Calculated properties

According to TASK, substitutional S on the Si sublattice with added H, near the interface of HfO2/SiO2 on Si0.75Ge0.25(001) with the in-plane lattice constant of Si (2.5 Å into the Si0.75Ge0.25 from interface 1, its upper (001) face against SiO2) (remark: one site in one model; shallow levels aren't counted; includes a wider rearrangement of the stack) has an energetically favoured charge state with EF at the top of the Si0.75Ge0.25 valence band of 1 e and a stable charge state at the CBM of Si0.75Ge0.25 of -1 e.

At the RPBE//r²SCAN+rVV10 level, the AlN(0001) surface with 3/4 ML OH and 1/4 ML H2O atop Al, after substitution of Br for 9.0 OH per nm² (1.00 nm² slab cell) (remark: a rebuilt layer, which a real surface needn't reach; the polar slab has an unscreened field; the starting surface has a lower form) shows a vacuum-level shift ΔE_vac from the unmodified surface, with the slab-interior potential as reference of 1.79 eV.

According to ωB97M-V/SMD//B3LYP-D4, the aqueous cleavage of the Si-N bond of Si(OH)3-NHSi(NH2)3 (a cluster model of silicon nitride) by OH⁻ (3 further explicit waters, etchant at 1 mol/L, an alternative to the lowest path found, associative path) (remark: this method missed its lab check; ωB97M-V's Si-N barriers are far below those from measured etch rates) has a Gibbs energy of activation at 25 °C taken as the largest increase from the reactants or any preceding minimum of 55.3 kJ mol⁻¹.

At the PBEsol ΔSCF on r²SCAN+rVV10 geometries level, a C atom (in C8H19HfN2O2; bonded to 3 H and C; C-C 1.53 Å; one of 2 alike) of the adsorbed product of the step O-Hf(NEtMe)3* + AcOH → O-Hf(NEtMe)2(OAc)* + HNEtMe (earlier: Hf(NEtMe)4 binds at O-H and loses NEtMe as HNEtMe) on α-cristobalite SiO2(101) with 4.9 Q³ silanols/nm² (adsorbed at a surface density of 0.61 × 10¹⁴ per cm²) (remark: its lab check passed, but had no case like this; the product may have lower forms) shows a C 1s core ionization energy (relative to the vacuum level of the surface with no adsorbate, calibrated using one experimental peak) of 289.68 eV.